Calculated properties

Compound & Space group & System & Method & Remark & Electron effective mass [m0] & experiment \\
\hline
ordered Sb$_2$S$_{0.5}$Se$_{1.5}$Te & R3m & (0001) in-plane biaxial strain of -3%, no out-of-plane cell relaxation & r2SCAN+D3(BJ) & doubtful: the gap is so narrow that the bands may be inverted & 0.20 & - \\
TiSiC2 & P63mc & +1.5% uniaxial strain along [11-20], other dimensions held & LDA & - & 0.68 & - \\
BaLuTe$_2$H & P4/mmm & - & r²SCAN & - & 0.26 & - \\
Ge6TiTe8 & R-3 & - & LDA & - & 0.42 & - \\
Sn$_4$TiS$_4$Se$_6$ & P3m1 & - & HSE06+D3 & doubtful & 0.82 & - \\
Cs$_2$Rb$_2$KCuSb$_2$ & R$\bar{3}$m & (10$\bar{1}$0) biaxial strain, ε = +1% & GGA-PBEsol & - & 0.19 & - \\
CaMgPH & R$\bar{3}$m & (0001) in-plane biaxial strain of +2%, no out-of-plane cell relaxation & GGA-PBEsol & - & 0.48 & - \\
PtO$_2$ & - & sheet, fixed SnO$_2$ cell & LDA & - & 2.11 & - \\
K$_2$BaIrO$_4$ & I$\bar{4}$m2 & - & r²SCAN & - & 2.74 & - \\
C7H4I2Se & P21/m & - & r2SCAN+D3(BJ) & doubtful & 1.98 & - \\
C$_2$Cl$_2$FNS & P2$_1$2$_1$2$_1$ & (001) biaxial strain, ε = +1.2% & r2SCAN+D3(BJ) & - & 2.67 & - \\
YAP (YAlO$_3$) & - & - & LAK & - & 1.73 & - \\
GdAgOS & P4/nmm & fixed GdAgOSe cell & r²SCAN & - & 0.29 & - \\
Ne & Fm$\bar{3}$m & at 4.5 GPa & r2SCAN+D3(BJ) & - & 0.70 & Ne (solid, Fm-3m) at ambient pressure: electron mass = 0.5 m_e (from Wannier series of CH3I impurity, impurity exciton spectra) \\
Se$_2$S & P2$_1$ & at 4 GPa & rev-vdW-DF2 & doubtful & 0.25 & - \\
C$_7$H$_7$BrN$_2$S & P$\bar{1}$ & at 2 GPa & r2SCAN+D4 & - & 2.42 & - \\
Ti2N2O & P-3m1 & - & GGA-PBEsol & doubtful: the gap is so narrow that the bands may be inverted & 0.68 & - \\
Ag$_3$AuHg$_2$O$_8$ & P$\bar{1}$ & [100] axis strained uniaxially by +1% & r²SCAN & - & 2.62 & - \\
Rb$_2$GeBr$_2$I$_2$ & I4/mmm & (001) biaxial strain, ε = +1% & GGA-PBEsol & - & 0.18 & - \\
Al$_2$GeS & I$\bar{4}$2d & at 6 GPa & GGA-PBEsol & - & 0.27 & - \\
BaPbHgO$_2$Cl$_2$ & Cm & fixed BaPbHgO$_2$Br$_2$ cell & vdW-DF-C09 & - & 0.78 & - \\
PbMg7S6Se2 & P3m1 & - & GGA-PBEsol & - & 1.24 & - \\
C$_6$H$_4$BCl$_3$N$_2$Se & C2/m & at 1.5 GPa & LDA & doubtful & 2.67 & - \\
C$_2$H$_7$N$_3$O$_2$ & P$\bar{1}$ & (010) biaxial strain, ε = +1.2% & r²SCAN & - & 3.40 & - \\
Ag$_4$SF$_2$ & I4/mmm & - & r2SCAN+D3(BJ) & - & 0.49 & - \\
PF3 & Ama2 & +1.5% biaxial strain in the (100) plane, other dimensions held & PBEsol+D3 & - & 1.72 & - \\
Sc$_2$S$_2$Se & Immm & - & r²SCAN & - & 0.49 & - \\
Bi$_6$O$_8$Te & R$\bar{3}$ & - & r²SCAN & - & 0.59 & - \\
C16H16N2S4 & P-1 & - & HSE06+D3 & doubtful & 3.86 & - \\
C$_3$H$_5$N$_9$ & P$\bar{1}$ & (001) in-plane biaxial strain of +3%, no out-of-plane cell relaxation & HSEsol & - & 2.30 & - \\
gamma-Mg$_2$GeO$_4$ & - & - & r²SCAN & - & 0.35 & - \\
SbScO$_3$ & R3m & - & r²SCAN & - & 0.61 & - \\